DFT results

LAK on r²SCAN geometries predicts that an O atom (bonded to 3 In; to 2 In and 1 Zn without the defect; 2.41 Å from the defect) at an O vacancy (charge +2; the missing O was bonded to 4 In; nearest metals In at 2.0 Å, In at 2.3 Å, In at 2.4 Å, In at 2.4 Å and Ga at 3.3 Å) in amorphous 3:1:2 indium-gallium-zinc oxide (remark: such values missed their lab check; a learned potential made the glass; includes a lasting rearrangement of the glass) has an oxygen-17 quadrupolar coupling C_Q of 5.29 MHz.

r2SCAN gives an O atom (bonded to 2 Ga and 1 Zn; 3.18 Å from the defect) at an O vacancy holding one H (charge -1; as H on metal; the missing O was bonded to 1 In, 1 Ga and 1 Zn; nearest metals Ga at 1.4 Å, In at 1.7 Å, Zn at 2.2 Å, Zn at 3.3 Å and In at 3.5 Å) in amorphous-phase InGaZnO4 (remark: such values missed their lab check; a learned potential made the glass; metals trap two of the electrons, and in HSE06 such forms are almost never as stable as charge +1) an oxygen-17 quadrupolar coupling C_Q of 3.95 MHz and a ηQ of 0.55.

LAK on r²SCAN geometries predicts that an O atom (bonded to 4 In; 3.53 Å from the defect) at interstitial H (charge -1; as a hydroxyl; nearest metals Ga at 2.5 Å, Ga at 2.5 Å, In at 2.5 Å, In at 2.6 Å and In at 2.7 Å) in amorphous In-Ga mixed oxide with a molar In-to-Ga ratio of 3:1 (remark: such values missed their lab check; a learned potential made the glass; metals trap two of the electrons, and in HSE06 such forms are almost never as stable as charge +1) has an oxygen-17 quadrupolar coupling C_Q of 2.93 MHz.

r2SCAN predicts that an O atom (bonded to 3 Ga at 1.84 to 1.89 Å) in amorphous In-Ga-Zn oxide (In:Ga:Zn = 1:3:2) (defect-free, quenched sample 5) (remark: such values missed their lab check; a learned potential made the glass) has an oxygen-17 quadrupolar coupling C_Q of 5.34 MHz and a ηQ of 0.23.

r2SCAN gives an O atom (bonded to 2 Ga and 1 Zn; 3.82 Å from the defect) at an O vacancy (charge 0; the missing O was bonded to 4 Zn; nearest metals Zn at 1.5 Å, Zn at 1.6 Å, Zn at 2.3 Å, Zn at 2.4 Å and Zn at 3.6 Å) in amorphous Ga-Zn mixed oxide with a molar Ga-to-Zn ratio of 1:5 (remark: such values missed their lab check; a learned potential made the glass) an oxygen-17 quadrupolar coupling C_Q of 5.27 MHz and a ηQ of 0.78.

r2SCAN predicts that an O atom (of a hydroxyl; neighbours Ga at 1.84 Å (which has 4 O), Zn at 1.93 Å (4 O); H at 1.039 Å; 1.04 Å from the defect) at interstitial H (charge -1; as a hydroxyl; nearest metals Ga at 2.2 Å, Zn at 2.2 Å, Ga at 2.5 Å, Zn at 2.6 Å and In at 3.1 Å) in amorphous 4:2:3 indium-gallium-zinc oxide (remark: such values missed their lab check; a learned potential made the glass; metals trap two of the electrons, and in HSE06 such forms are almost never as stable as charge +1; includes a lasting rearrangement of the glass) has an oxygen-17 quadrupolar coupling C_Q of 4.89 MHz and a ηQ of 0.51.

HSE06 on r²SCAN geometries gives an O atom (bonded to 2 In and 1 Ga; 3.46 Å from the defect) at an O vacancy holding one H (charge +1; as H on metal; the missing O was bonded to 2 In, 1 Ga and 1 Zn; nearest metals In at 2.0 Å, In at 2.2 Å, Zn at 2.5 Å, Ga at 2.8 Å and Zn at 3.6 Å) in amorphous 5:1:3 indium-gallium-zinc oxide (remark: such values missed their lab check; a learned potential made the glass; the structure isn't a minimum in HSE06) an oxygen-17 quadrupolar coupling C_Q of 5.46 MHz.

HSE06 on r²SCAN geometries gives an O atom (bonded to 1 In, 1 Ga and 1 Zn at 1.82 to 2.13 Å) in amorphous 2:1:2 indium-gallium-zinc oxide (defect-free, quenched sample 2) (remark: such values missed their lab check; a learned potential made the glass) an oxygen-17 quadrupolar coupling C_Q of 5.37 MHz.

HSE06 on r²SCAN geometries gives an O atom (bonded to 3 Ga; 2.74 Å from the defect) at an O vacancy holding two H (charge 0; as two H on metals; the missing O was bonded to 1 In and 2 Ga; nearest metals Ga at 2.1 Å, Ga at 2.4 Å, In at 2.5 Å, Ga at 2.9 Å and Ga at 3.3 Å) in amorphous In-Ga-Zn oxide (In:Ga:Zn = 1:4:1) (remark: such values missed their lab check; a learned potential made the glass) an oxygen-17 quadrupolar coupling C_Q of 5.61 MHz.

r2SCAN gives an O atom (bonded to 1 In, 1 Ga and 2 Zn at 1.85 to 2.24 Å) in amorphous 1:3:6 indium-gallium-zinc oxide (defect-free, quenched sample 2) (remark: such values missed their lab check; a learned potential made the glass) an oxygen-17 quadrupolar coupling C_Q of -2.07 MHz and a ηQ of 0.72.

LAK on r²SCAN geometries gives an O atom (bonded to 2 Ga and 1 Zn; 3.12 Å from the defect) (the lower in coupling of 2 such) at an O vacancy (charge +2; the missing O was bonded to 1 In and 2 Ga; nearest metals In at 2.2 Å, Ga at 3.0 Å, Ga at 3.0 Å, Zn at 3.1 Å and Ga at 3.4 Å) in amorphous 1:1:2 indium-gallium-zinc oxide (remark: such values missed their lab check; a learned potential made the glass) an oxygen-17 quadrupolar coupling C_Q of -3.59 MHz.

HSE06 on r²SCAN geometries gives an O atom (bonded to 3 In; 3.27 Å from the defect) at an O vacancy (charge 0; the missing O was bonded to 3 In; nearest metals In at 1.5 Å, In at 1.8 Å, In at 3.0 Å, In at 3.6 Å and In at 3.7 Å) in amorphous-phase In2O3 (remark: such values missed their lab check; a learned potential made the glass) an oxygen-17 quadrupolar coupling C_Q of 5.22 MHz.